The band of the antisymmetric Si-O stretch of O bonded to two Si (one mode per cell) at the reacting site after the step O-H* + SiMe3(NC4H8) → O-SiMe2(NC4H8)* + CH4 on hydroxylated α-cristobalite SiO2(101) (single silanols, 4.9 OH/nm²) (1.6 nm² cell) was studied in rev-vdW-DF2 (remark: such values missed their lab check in r2SCAN+rVV10; the product may have lower forms), where its ν̃_harm equals 1079 cm-1.

Within r2SCAN+rVV10, a Cl atom (in Cl3Si; bonded to Si, and to Hf of the surface; Cl-Si 2.15 Å, Cl-surface Hf 2.93 Å) of the adsorbed product of the step SiCl3* → SiCl2* + Cl* (earlier: Si2Cl6 dissociates at its bond to SiCl3; SiCl3 = trichlorosilyl) on bare monoclinic-phase HfO2 (-111) substrate (coverage 0.76 per nm²) (remark: the product may have lower forms) is found to have a z − z(top heavy atom of the adsorbate-free surface) of 2.0 Å.

An ordered monolayer of the carboxylic acid C7H6O2 (R-COOH → RCOO* + H*, R = phenyl, H* on a surface anion) on pristine (1-102) face of the α polymorph of Al2O3 (4.11 molecules per nm², 2 per cell) was studied in rev-vdW-DF2 (remark: this kind of calculation missed its lab check), where its height of the monolayer's topmost atom above that of the uncoated surface, excluding hydrogen atoms equals 5.8 Å.